Computed values

GaInS2 (No. 156) by LDA -> harmonic average of the effective mass of holes over crystal directions 0.245 m0